Computed values

At the r²SCAN+rVV10 level, a free-standing (-111) film of 6 cation layers cut from monoclinic (P21/c) ZrO2 (bare, doped with 1 Be for Zr and 1 O vacancy per 44 Å² cell, dopants in the second cation layer) (remark: not checked against measurements; includes a lasting rearrangement of the host; includes a move of the O vacancy to the surface) shows a mean Be ECoN of 3.0, an average bond length around beryllium of 1.577 Å, a ⟨q_Bader⟩ of Be of 1.74 e, a minimum Be–oxygen vacancy separation of 4.80 Å and an average change in bond vectors far from the dopants of 0.04 Å.